According to LDA on r2SCAN+rVV10 geometries, a free-standing (001) film of 6 cation layers cut from polar orthorhombic (Pca21) ZrO2 (polar axis c, 1×2 cell, with 2 × (OH⁻ added on the positive face and H⁺ added on the negative face), doped with 2 Sc for Zr and 1 O vacancy per 53 Å² cell, dopants in the outermost cation layer at the polarization's positive face) (remark: not checked against measurements; includes a lasting rearrangement of the host) has a solution energy (taking up bixbyite Sc2O3 and giving off monoclinic ZrO2) of 0.000 eV per Sc.
At the r2SCAN on r2SCAN+rVV10 geometries level, free-standing wz-AlN(10-10) (bulk space group P6_3mc, thickness of 6 cation layers) (bare 3×2 supercell of 92 Å² with 1 Sc substituting for Al, dopants in cation layer 2 from the surface) (remark: not checked against measurements) shows a solution energy (taking up rock-salt ScN and giving off wurtzite AlN) of 1.104 eV per Sc and a change on doping in the vacuum-level step (face near the dopants minus far face) of -0.11 eV.